DFT results

| formula | symmetry | system | functional | result |
|---|---|---|---|---|
| Re3Ni | Pm-3m | - | DFT-r2SCAN | ΔE_f 0.01 eV atom⁻¹ |
| tetragonal Li-Sc-Al compound LiSc2Al5 | I4/mmm | (101) surface plane | r2SCAN+rVV10 | surface energy γ 1.54 J/m2 |
| Li2TiS3 | C2/m | - | DFT-r2SCAN | total magnetic moment per atom 0.00 μB/atom |
| cubic beryllium scandium sulfide (BeSc2S4) | Fd-3m | (310) surface plane | DFT-r2SCAN | ionization energy 5.47 eV |